Calculated properties

| compound | space group | theory | calculated VBM–CBM gap [eV] |
|---|---|---|---|
| CsNaPtP2 | Cmcm, #63 | hybrid DFT (HSE06) | 1.0 |